monoclinic YScSe2O6F2 [#6] | r2SCAN meta-GGA | average volume per atom 15.5 Å³ per atom
BeZn3Te4 [P-4m2] | DFT (PBEsol) | average volume per atom 26.5 Å³ per atom